First-principles data

formula & system & method & remark & binding energy Eb of the molybdenum 3d5/2 level with respect to the Fermi energy after calibration to one experimental line [eV] & Mo 3d5/2 binding energy shift relative to the substrate peak [eV] \\
\hline
Mo(110)-(2×1) with 0.5 ML of O in threefold hollow sites & surface Mo atom (bonded to O, H and 10 Mo, and to O of the adsorbate; 1.2 Å below the adsorbate-free surface's top heavy atom) beside the adsorbed product of the step H2O → OH* + H* (H2O dissociates at a bond to H), areal coverage of 0.89 per square nanometer & RPBE ΔSCF on r²SCAN+rVV10 geometries & the product may have lower forms & 228.25 & 0.35 \\